Task: estimate the HSE12 result for Pt₂Ga₂Al (0001) in P-3m1 (10.3 Å film).
Answer: density of states within about 0.2 eV of the Fermi level 0.138 states/eV per atom

Q: What does DFT-r2SCAN give for the (001) surface of TaNiGe in Pnma (3.6 Å film)?
A: The density of states within about 0.2 eV of the Fermi level is 0.745 states/eV per atom.

Q: What does DFT-PBEsol give for Fe₅Co₄Ni (1 1 0) in P4/m (8.8 Å film)?
A: The density of states within about 0.2 eV of the Fermi level is 0.881 states/eV per atom, the spin polarisation near the Fermi level is -68.11 % and the largest spin moment on one atom is 2.986 μB.

Q: What does WC give for NbMo₅ (0 1 0) in C2/m (4.5 Å film)?
A: The density of states within about 0.2 eV of the Fermi level is 1.172 states/eV per atom.

Task: estimate the DFT-HSE06 result for the (100) surface of CaNi4Sn6 in I-42m (10.1 Å film).
Answer: density of states within about 0.2 eV of the Fermi level 0.426 states/eV per atom

Q: What does DFT-r2SCAN give for TiTaWAl in P4mm?
A: The density of states within about 0.2 eV of the Fermi level is 0.531 states/eV per atom and the mean Fermi velocity is 3.121 10⁵ m/s.

Task: estimate the DFT-PBEsol result for Ca₄FeO₅ in I4/m.
Answer: density of states within about 0.2 eV of the Fermi level 0.404 states/eV per atom, spin polarisation near the Fermi level -100 % and largest spin moment on one atom 3.510 μB

Q: What does DFT-HSE06 give for HfCo₂Al₅ (1 0 0) in I4/mmm (3.9 Å film)?
A: The density of states within about 0.2 eV of the Fermi level is 0.692 states/eV per atom.